First-principles data

tetragonal Ni₄YbAs₂ (space group P4₂/mnm) by DFT (PBEsol) -> formation enthalpy -0.6 eV per atom
hexagonal Mo₅V₃N₈ (space group P6̄m2) by PET-OMat-S (machine-learned potential) -> formation enthalpy -0.7 eV per atom
NbMoS2Se2 (space group C2/m) by HSE06+D3(BJ) (remark: doubtful: it includes the strain energy of another functional's geometry) -> formation enthalpy -1.0 eV per atom
θ-CuAl₂ (space group I4/mcm) by MACE-MPA-0 (machine-learned potential) -> formation enthalpy -0.2 eV per atom; vs experiment: formation enthalpy = -9.75 kcal/mol (298 K)
hexagonal Cu₃Ir (space group P6₃/mmc) by optB86b-vdW (remark: doubtful: it includes the strain energy of another functional's geometry) -> formation enthalpy 0.2 eV per atom
Ba4Ni7PtP12 (space group P-1) by PET-OMat-S (machine-learned potential) -> formation enthalpy -0.7 eV per atom
monoclinic Ni₃Fe₂ (space group C2/m) by MACE-MPA-0 (machine-learned potential) -> formation enthalpy 0.0 eV per atom
rhombohedral Cu₂TeBr₆ (space group R3̄), two-dimensional crystal, 1 layer by TM (remark: doubtful: it includes the strain energy of another functional's geometry) -> formation enthalpy -0.4 eV per atom
tetragonal NiPd₃S₄ (space group P4₂/m) by DFT (PBEsol) -> formation enthalpy -0.4 eV per atom
rhombohedral ZnCu₂IrSc₄ (space group R3̄m) by DFT (r2SCAN) -> formation enthalpy -0.6 eV per atom
Hf2ZrNbN4 (space group P-6m2) by hybrid DFT (HSE06) (remark: doubtful: it includes the strain energy of another functional's geometry) -> formation enthalpy -1.6 eV per atom
monoclinic WCa₂O₅ (space group C2) by mBEEF -> formation enthalpy -2.9 eV per atom
La2AgGa10 (space group C2/m) by MS1 (remark: doubtful: it includes the strain energy of another functional's geometry) -> formation enthalpy -0.5 eV per atom
monoclinic ordered Tl₂S₀.₅Se₀.₅ (space group C2/m) by PET-OMat-S (machine-learned potential) -> formation enthalpy -0.4 eV per atom
HfTe5 (space group Cm), sheet, 1 layer by r²SCAN+rVV10 (remark: doubtful: it includes the strain energy of another functional's geometry) -> formation enthalpy -0.4 eV per atom
rhombohedral Sn₃TeSe₈ (space group R3̄m) by rVV10 -> formation enthalpy -0.2 eV per atom